Computed values

crystal, symmetry, system, theory, remark, result
(0001) surface of β-Si3N4 bearing 6.0 NH2 and 6.0 NH per square nanometer, -, "band of the rock of CH3 bonded to Si (the 3rd highest in wavenumber of 3 such; 2 modes per cell) at the reacting site after the step N-H* + SiMe3Cl → N-SiMe2Cl* + CH4, 1.5 nm² surface cell", PBEsol, "not checked against measurements; the product may have lower forms; rough, from few k-points", "integrated IR absorption intensity per cell, summed over both in-plane polarisations 120 km/mol"
clean (110) facet of W, -, "triethylaluminium adsorbed on a full inhibitor layer of (dimethylamino)trimethylsilane (bound by SiMe3(NMe2) → SiC5H14N* + ½ H2; 2.0 per nm²), less one molecule per cell,, surface cell area 1.48 nm²", r2SCAN+rVV10, -, "closest C···W contact, C of the molecule to W of the surface 2.43 Å; closest Al···W contact, Al of the molecule to W of the surface 2.70 Å; z-position of the precursor Al relative to the top heavy atom of the undisturbed layer -2.6 Å; Bader net charge of the adsorbate -0.16 e"
low-density non-crystalline InGaZnO4 (mass density 5.53 g/cm³), -, "Ga atom (bonded to 4 O; 3.87 Å from the defect) at an O vacancy (charge +2; the missing O was bonded to 1 In and 2 Ga; nearest metals In at 2.3 Å, Ga at 2.5 Å, Zn at 2.9 Å, Ga at 3.1 Å and Ga at 3.5 Å)", r2SCAN, such values missed their lab check; a learned potential made the glass, ⁷¹Ga quadrupolar coupling constant C_Q 11.7 MHz; asymmetry η_Q of the quadrupole coupling tensor 0.73
amorphous indium-gallium oxide (1:2 In:Ga), -, "Ga atom (neighbours O at 1.86, 1.88 and 1.89 Å; nearest metal Ga at 3.05 Å; 1.75 Å from the defect) with the most spin in its sphere at an O vacancy (charge +1; the missing O was bonded to 1 In and 2 Ga; nearest metals Ga at 1.8 Å, Ga at 1.9 Å, In at 2.0 Å, Ga at 3.0 Å and Ga at 3.3 Å)", HSE06 on r2SCAN geometries, not checked against measurements; a learned potential made the glass; this method's Ga and In couplings were 30 to 70% too small in two measured radicals; the isotropic part lacks core polarization; this form is never the stable one in HSE06, Ga-69 isotropic HFCC 1931 MHz; ⁶⁹Ga principal HFCC (smallest in magnitude) 1874 MHz; ⁶⁹Ga hyperfine principal value (intermediate in magnitude) 1876 MHz; principal value of A(⁶⁹Ga) with the largest magnitude 2043 MHz
half-Heusler MgAuSn, F-43m, r2SCAN structure, LAK + Boltzmann transport with a constant mean free path, not checked against measurements, three-axis average of the transverse orbital MR at a field-mean free path product of 100 T nm 0.85 %; three-axis average of the transverse orbital MR at a field-mean free path product of 1000 T nm 23 %; three-axis-averaged longitudinal orbital magnetoresistance at Bλ = 100 T·nm 1.1 %; three-axis-averaged longitudinal orbital magnetoresistance at Bλ = 1000 T·nm 20 %
"P21/c Hf0.5Zr0.5O2 with 12.5% of the cations replaced by Y, charge-balanced by O vacancies at 3.12% site concentration", -, "coherent with the (111) plane of the polar phase at +2% biaxial strain, in its own most stable orientation, one SQS supercell (Hf14Zr14Y4O62)", r2SCAN+rVV10, -, mass density 7.744 g/cm3; effective polar-mode frequency 332 1/cm
"monoclinic (P21/c) ZrO2 with Si on 12.5% of the cation sites, with the dopants filling adjacent cation planes in turn, normal to the polar phase's c axis", -, "stress-free, Zr28Si4O64 cell", LDA, not checked against measurements; the monoclinic phase is strongly distorted, mean high-frequency relative permittivity 5.09
the reaction Ru(cod)* → Ru* + cod* on Ru(0001), -, "cod: 1,5-cyclooctadiene", harmonic transition-state theory on r2SCAN+rVV10//rev-vdW-DF2, the same calculation in rev-vdW-DF2 missed its lab check on barriers; DFT didn't follow the whole path, "decadic logarithm of the forward rate coefficient in s⁻¹ at 200 °C -2.1; decadic logarithm of the forward rate coefficient in s⁻¹ at 300 °C 0.5; decadic logarithm of the forward rate coefficient in s⁻¹ at 400 °C 2.3; log10 k_b (s⁻¹ per site, unit coverages) at 300 °C -1.7"